Computed values

2H delafossite cuprous aluminate, (10-10) slab, 9.9 Å thick film
functional: r2SCAN
surface energy: 1.15 J/m²

Zr4RhGa intermetallic [I422, #97], (100) slab, 6.6 Å thick film
functional: r2SCAN
surface energy: 1.90 J/m²